Simulation summary

Compound; Space group; Case; Method; Volume [Å³/atom]
Ag2CdZrS4; I-42m; biaxial ε∥ = -1.5%, (100) plane; PET-MAD-S 1.6 (machine-learned potential); 24.4